When a neutral Mn vacancy in L10 MnPd (P4/mmm) (Mn-rich) is calculated with r2SCAN meta-GGA, the formation energy before relaxation is 1.57 eV and the change in total magnetic moment is 4.9 Bohr magnetons. We ran r2SCAN meta-GGA on the neutral Ru vacancy (VRu) in Al2B2Ru3 (Cmmm) (Wyckoff 4i, x = 0, y = 0.17, z = 0, ruthenium-rich growth) and found that its formation energy before relaxation is 1.55 eV and its change in total magnetic moment is 0.0 Bohr magnetons. We ran r2SCAN meta-GGA on a neutral Ir vacancy in BaIrO5 (P-1) (Ir-rich) and found that its formation energy before relaxation is 12.41 eV and its change in total magnetic moment is 0.8 Bohr magnetons. We ran r2SCAN meta-GGA on the neutral Ge vacancy (VGe) in EuGeZn (P63/mmc) (under germanium-rich conditions) and found that its formation energy before relaxation is 2.64 eV and its change in total magnetic moment is 1.7 Bohr magnetons. When the neutral Zn vacancy (VZn) in defect chalcopyrite Al2Te4Zn (under zinc-rich conditions) is calculated with r²SCAN+rVV10, the formation energy before relaxation is 2.76 eV and the change in total magnetic moment is 1.8 Bohr magnetons. We ran r2SCAN meta-GGA on the neutral Cs vacancy (VCs) in CsPb (I41/acd) (Wyckoff site 16f, x = 0.12, y = 0.37, z = 0.12, Cs-rich chemical potential) and found that its formation energy before relaxation is 1.41 eV. We ran r2SCAN meta-GGA on the neutral Sc vacancy (VSc) in GeNiSc (Pnma) (under scandium-rich conditions) and found that its formation energy before relaxation is 3.90 eV and its change in total magnetic moment is 0.0 Bohr magnetons. When a neutral Ca vacancy in CaPtSi3 (I4mm) (Ca-rich) is calculated with r2SCAN meta-GGA, the formation energy before relaxation is 3.54 eV and the change in total magnetic moment is 0.0 Bohr magnetons. When a neutral O vacancy in SrCuAs2O7 (P21/c) (site 4e at 0.1 0.16 0.89, O-rich) is calculated with r2SCAN meta-GGA, the formation energy before relaxation is 2.64 eV and the change in total magnetic moment is 0.0 Bohr magnetons. We ran r2SCAN meta-GGA on a neutral Se vacancy in Be5Te3Se2 (I-4m2) (Se-rich) and found that its formation energy before relaxation is 5.48 eV and its change in total magnetic moment is 0.0 Bohr magnetons. We ran r2SCAN meta-GGA on a neutral O vacancy in CuIr2O6 (P42/mnm) (site 4f at 0.31 0.31 0, O-rich) and found that its formation energy before relaxation is 3.14 eV and its change in total magnetic moment is 0.0 Bohr magnetons. We ran r2SCAN meta-GGA on the neutral O vacancy (VO) in La2O6PtZn (P21/c) (lattice site 4e, (x, y, z) = (0.26, 0.7, 0.05), at the O-rich chemical potential) and found that its formation energy before relaxation is 4.02 eV and its change in total magnetic moment is 0.0 Bohr magnetons. When the neutral C vacancy (VC) in AlC2Ta3 MAX phase (under carbon-rich conditions) is calculated with r2SCAN meta-GGA, the formation energy before relaxation is 1.90 eV and the change in total magnetic moment is 0.0 Bohr magnetons. When the neutral Sn vacancy (VSn) in Sn3Zr5 (P63/mcm) (under tin-rich conditions) is calculated with r2SCAN meta-GGA, the formation energy before relaxation is 4.26 eV. We ran r²SCAN+rVV10 on a neutral H vacancy in CuZrF6·4H2O (P21/c) (site 4e at 0.24 0.71 0.48, H-rich) and found that its formation energy before relaxation is 3.19 eV and its change in total magnetic moment is 1 Bohr magnetons. When a neutral Se vacancy in PtSe2 (R-3m) (site 6c at 0 0 0.21, Se-rich) is calculated with r²SCAN+rVV10, the formation energy before relaxation is 2.26 eV and the change in total magnetic moment is 0.0 Bohr magnetons.